Simulation summary

1. single cobalt adatom on copper (100) subjected to 3% in-plane biaxial compression: r2SCAN+rVV10 (remark: this method missed its lab check on metal adatoms) adatom adsorption energy, E_ads = E(slab+atom) − E(slab) − E(atom) -3.411 eV